zinc-blende SiGe (F-43m), Mn_Si, an ordered alloy, charge +1, spin 1, about Td symmetry, nucleus: Ge with 4 Si at 2.40 to 2.41 Å, 6.07 Å from the atom with the most spin, mean of 12 alike; HSE06 (remark: may be spin-contaminated; the isotropic part lacks core polarization); isotropic ⁷³Ge hyperfine coupling a 0.34 MHz; axial ⁷³Ge hyperfine coupling b (A∥ = a + 2b) 0.83 MHz
germanium (Ge), Cu_Ge, at the measured lattice, charge -2, spin 1/2, about Cs symmetry, nucleus: Ge with 4 Ge at 2.45 to 2.46 Å, 4.1 Å from the atom with the most spin, mean of 2 alike; HSE06 (remark: probably depends on the cell's size; sensitive to the k-mesh; the isotropic part lacks core polarization); isotropic ⁷³Ge hyperfine coupling a -6.87 MHz; axial ⁷³Ge hyperfine coupling b (A∥ = a + 2b) -1.93 MHz
hexagonal germanium oxide, (F_O + Y_Ge) complex, charge +1, spin 1/2, about C1 symmetry, nucleus: Ge with 4 O at 1.73 to 1.74 Å, 4.41 Å from the atom with the most spin; DD-PBE0 on HSE06 geometries (remark: the isotropic part lacks core polarization); isotropic ⁷³Ge hyperfine coupling a 0.72 MHz; axial ⁷³Ge hyperfine coupling b (A∥ = a + 2b) -0.01 MHz
4H-carborundum (P6_3mc), (Ge_Si + O_C) complex, 4H polytype, charge +1, spin 1/2, on the hexagonal site of C and the quasi-cubic site of Si, about Cs symmetry, nucleus: Ge with 3 C at 1.93 Å, part of the defect and with the most spin; HSE06 (remark: the isotropic part lacks core polarization); isotropic ⁷³Ge hyperfine coupling a -198 MHz; axial ⁷³Ge hyperfine coupling b (A∥ = a + 2b) -26.7 MHz
alpha-quartz SiO2 (P3221), Ge on Si's site next to interstitial K, charge 0, spin 1/2, about C1 symmetry, nucleus: Ge with 4 O at 1.83 to 1.90 Å, part of the defect and with the most spin; r²SCAN on HSE06 geometries (remark: this charge is never the stable one; the isotropic part lacks core polarization); isotropic ⁷³Ge hyperfine coupling a -793 MHz; axial ⁷³Ge hyperfine coupling b (A∥ = a + 2b) -12.9 MHz
alpha-aluminium oxide, (Ge_Al + Zr_Al) complex, charge +1, spin 1/2, about C3 symmetry, nucleus: Ge with 3 O at 1.82 Å, part of the defect and with the most spin; DD-PBE0 on HSE06 geometries (remark: this charge is never the stable one; the isotropic part lacks core polarization); isotropic ⁷³Ge hyperfine coupling a -987 MHz; axial ⁷³Ge hyperfine coupling b (A∥ = a + 2b) -14.3 MHz
monoclinic ZrO2 (P21/c), C on O's site next to Ge on Zr's site, charge +1, spin 1/2, on the O site with 4 Zr at a mean 2.21 Å, about C1 symmetry, nucleus: Ge with 3 O at 1.78 to 1.81 Å and 1 C at 1.90 Å, part of the defect, 1.9 Å from the atom with the most spin; r²SCAN on HSE06 geometries (remark: this charge is never the stable one; the isotropic part lacks core polarization); isotropic ⁷³Ge hyperfine coupling a 27.7 MHz; axial ⁷³Ge hyperfine coupling b (A∥ = a + 2b) -1.39 MHz